According to r²SCAN+U, tetragonal BeCoO2 (P41212, tetragonal) has a maximum spin polarization of the current over all directions of 0.0 %, a largest altermagnetic band splitting of 0.00 eV, a mean altermagnetic band splitting of 0.000 eV and an energy of the lowest non-altermagnetic order relative to the lowest altermagnetic order of 0.0 meV per magnetic atom.

According to r²SCAN, tetragonal AlV2S4 (I-4m2, tetragonal) has a maximum spin polarization of the current over all directions of 0.0 %, a largest altermagnetic band splitting of 0.00 eV, a mean altermagnetic band splitting of 0.000 eV and an energy of the lowest non-altermagnetic order relative to the lowest altermagnetic order of -7.5 meV per magnetic atom.

At the r²SCAN level, cubic cobalt orthogermanate (Fd-3m, cubic) shows a maximum spin polarization of the current over all directions of 0.0 %, a largest altermagnetic band splitting of 0.00 eV, a mean altermagnetic band splitting of 0.000 eV and an energy of the lowest non-altermagnetic order relative to the lowest altermagnetic order of -216.5 meV per magnetic atom.

According to r²SCAN+rVV10, monoclinic K2TaBr6 (P21/c, monoclinic) has a maximum spin polarization of the current over all directions of 0.0 %, a largest altermagnetic band splitting of 0.00 eV, a mean altermagnetic band splitting of 0.000 eV and an energy of the lowest non-altermagnetic order relative to the lowest altermagnetic order of -5.5 meV per magnetic atom.

According to r²SCAN+U, monoclinic Bi2MnFeO6 (Pc, monoclinic) has a maximum spin polarization of the current over all directions of 0.0 %, a largest altermagnetic band splitting of 0.00 eV, a mean altermagnetic band splitting of 0.000 eV and an energy of the lowest non-altermagnetic order relative to the lowest altermagnetic order of -32.0 meV per magnetic atom.

At the r²SCAN+U level, orthorhombic La2CoO4 (Cmce) shows a maximum spin polarization of the current over all directions of 0.0 %, a largest altermagnetic band splitting of 0.00 eV, a mean altermagnetic band splitting of 0.000 eV and an energy of the lowest non-altermagnetic order relative to the lowest altermagnetic order of -0.3 meV per magnetic atom.

According to r²SCAN+U, monoclinic Li3Mn2O5 (C2/m, monoclinic) has a maximum spin polarization of the current over all directions of 0.0 %, a largest altermagnetic band splitting of 0.00 eV and a mean altermagnetic band splitting of 0.000 eV.

At the r²SCAN+rVV10 level, tetragonal CsMn2F6 (P41212, tetragonal) shows a maximum spin polarization of the current over all directions of 0.0 %, a largest altermagnetic band splitting of 0.00 eV, a mean altermagnetic band splitting of 0.000 eV and an energy of the lowest non-altermagnetic order relative to the lowest altermagnetic order of -28.1 meV per magnetic atom.

At the r²SCAN level, Li2OsF6 (P42/mnm) shows a maximum spin polarization of the current over all directions of 0.0 %, a largest altermagnetic band splitting of 0.00 eV, a mean altermagnetic band splitting of 0.000 eV and an energy of the lowest non-altermagnetic order relative to the lowest altermagnetic order of -0.4 meV per magnetic atom.

According to r²SCAN, monoclinic SrRuOF4 (C2/c, monoclinic) has a maximum spin polarization of the current over all directions of 0.0 %, a largest altermagnetic band splitting of 0.00 eV, a mean altermagnetic band splitting of 0.000 eV and an energy of the lowest non-altermagnetic order relative to the lowest altermagnetic order of -0.4 meV per magnetic atom.

According to r²SCAN, tetragonal Li3RuO4 (P4122, tetragonal) has a maximum spin polarization of the current over all directions of 0.0 %, a largest altermagnetic band splitting of 0.00 eV, a mean altermagnetic band splitting of 0.000 eV and an energy of the lowest non-altermagnetic order relative to the lowest altermagnetic order of -4.8 meV per magnetic atom.

At the r²SCAN+U level, triclinic Ca2CoGaO5 (P1, triclinic) shows a maximum spin polarization of the current over all directions of 0.0 %, a largest altermagnetic band splitting of 0.00 eV and a mean altermagnetic band splitting of 0.000 eV.

At the r²SCAN+U level, orthorhombic LiNi2AlO4 (Cmmm, orthorhombic) shows a maximum spin polarization of the current over all directions of 0.0 %, a largest altermagnetic band splitting of 0.00 eV, a mean altermagnetic band splitting of 0.000 eV and an energy of the lowest non-altermagnetic order relative to the lowest altermagnetic order of -0.9 meV per magnetic atom.

According to r²SCAN, tetragonal V2O(PO4) (I41/amd, tetragonal) has a maximum spin polarization of the current over all directions of 0.0 %, a largest altermagnetic band splitting of 0.00 eV, a mean altermagnetic band splitting of 0.000 eV and an energy of the lowest non-altermagnetic order relative to the lowest altermagnetic order of -8.1 meV per magnetic atom.

According to r²SCAN+U, tetragonal Fe2UO6 (P42/mnm, tetragonal) has a maximum spin polarization of the current over all directions of 0.0 %, a largest altermagnetic band splitting of 0.00 eV, a mean altermagnetic band splitting of 0.000 eV and an energy of the lowest non-altermagnetic order relative to the lowest altermagnetic order of -11.0 meV per magnetic atom.

According to r²SCAN, rhombohedral AgCo2SeCl3 (R-3m, rhombohedral) has a maximum spin polarization of the current over all directions of 0.0 %, a largest altermagnetic band splitting of 0.00 eV and a mean altermagnetic band splitting of 0.000 eV.